Simulation summary

Ba2CuPaS5 in Cmc21 / r2SCAN+rVV10 shifted to the HSE06 gap / static refractive index n(0) 2.53 / electronic part of the relative permittivity (ε_el) 6.41 / refractive index at 589 nm 2.69 / double refraction at long wavelengths 0.231 / optical birefringence at 589 nm 0.251 / photon energy at which the direct absorption coefficient reaches 1 μm⁻¹ 1.56 eV
La6Ni3Zn in P21/m / r²SCAN / net magnetization 0.025 T / Fermi-level spin polarization 5 %
Al2Au5Bi in Immm / r²SCAN / bandgap calculated with spin–orbit coupling (SOC) 0.00 eV
Ga3Pd3Sc in R-3 / r²SCAN / real part of the dielectric constant at a wavelength of 633 nm -1.9 / ε_2 at 633 nm 29
Heusler Cu2ZrAl in Fm-3m / r²SCAN / C11 191 GPa / C12 117 GPa / C44 72.5 GPa
Co-1212 (CoCu2O7Sr2Y) / HSE / calculated energy band gap 2.82 eV
CO3Tl in R-3 / r2SCAN shifted to the HSE06 gap / refractive index perpendicular to the c axis at 589 nm 2.02 / n (E ∥ c, λ = 589 nm) 1.79
Ni3SnSe4 in C2 / r²SCAN / Fermi-level density of states 0.34 per eV per atom
AgGePd5 in P4/mmm / r²SCAN / average interband ε₂ between 800 and 2500 nm 34
Cs3Nb5O14 in P31m / r²SCAN / heat of formation -2.75 eV per atom
CaO6RhTe in P-31c / HSE / calculated smallest direct band-gap energy E_g,dir 1.85 eV
C2H4ClF6OSb in P2_1/c / r2SCAN+rVV10 / C 2p PDOS per atom integrated over occupied states 2.6 / DOS-weighted average of E − E_VBM over occupied C 2p states -3.84 eV / O 2p PDOS per atom integrated over occupied states 4.4 / DOS-weighted average of E − E_VBM over occupied O 2p states -4.48 eV / Cl 3p PDOS per atom integrated over occupied states 4.8 / DOS-weighted average of E − E_VBM over occupied Cl 3p states -1.59 eV